First-principles data

The removal of one surface atom as SiF2(g) on Si(111) terminated with 1 ML F (one per top Si atom) and carrying an extra 1.7 F/nm² (surface unit cell of 1.15 nm²) was studied in r2SCAN+rVV10 (remark: not checked against measurements; a rebuilt layer, which a real surface needn't reach; an upper bound), where its energy of removal at the most favourable site found, using surface ligands where any are needed equals 2.77 eV.

Within RPBE//r2SCAN+rVV10, the removal of one surface atom as SiH4(g) on 4H-SiC(000-1), with one H on each top C atom, after adsorbing 4.1 H per nm² (0.98 nm² cell) (remark: not checked against measurements; a rebuilt layer, which a real surface needn't reach; an upper bound; on the hexagonally stacked one of this polytype's two terraces) is found to have an energy of removal at the most favourable site found, using surface ligands where any are needed of 4.32 eV.

The removal of one surface atom as NH3(g) on GaN(0001) with F:Ga(top) = 3:4 after 5.7 HF per nm² have adsorbed (surface unit cell of 1.05 nm²) was studied in RPBE//r2SCAN+rVV10 (remark: not checked against measurements; a rebuilt layer, which a real surface needn't reach; an upper bound; the polar slab has an unscreened field), where its energy of removal at the most favourable site found, using surface ligands where any are needed equals 0.29 eV.

The removal of one surface atom as W(g) on S adsorbed on clean W(110), coverage 1.2 nm⁻² (surface unit cell of 0.85 nm²) was studied in RPBE//r2SCAN+rVV10 (remark: not checked against measurements; an upper bound), where its energy of removal at the most favourable site found, using surface ligands where any are needed equals 9.03 eV.

Within rev-vdW-DF2//r2SCAN+rVV10, the removal of one surface atom as IrBr(g) on initially bare Ir(100), after adsorbing 13.6 Br per nm² (1.18 nm² cell) (remark: not checked against measurements; a rebuilt layer, which a real surface needn't reach; an upper bound) is found to have an energy of removal at the most favourable site found, using surface ligands where any are needed of 5.73 eV.

Within r2SCAN+rVV10, the removal of one surface atom as NbBr3(g) on initially bare Nb(110), after adsorbing 13.0 Br per nm² (0.92 nm² cell) (remark: not checked against measurements; a rebuilt layer, which a real surface needn't reach; an upper bound) is found to have an energy of removal at the most favourable site found, using surface ligands where any are needed of 1.07 eV.

The removal of one surface atom as H2O(g) on α-quartz SiO2(10-10) with 7.6 vicinal silanols per nm², after adsorbing 4.6 HCl per nm² (surface unit cell of 1.31 nm²) was studied in RPBE//r2SCAN+rVV10 (remark: not checked against measurements; an upper bound), where its energy of removal at the most favourable site found, using surface ligands where any are needed equals 0.75 eV.

The removal of one surface atom as TiF4(g) on fluorinated anatase TiO2(101), with 5.2 terminal F and 5.2 bridging F per nm², after adsorbing 0.9 HF per nm² (1.16 nm² cell) was studied in HSE06//r2SCAN+rVV10 (remark: not checked against measurements; an upper bound), where its energy of removal at the most favourable site found, using surface ligands where any are needed equals 1.30 eV.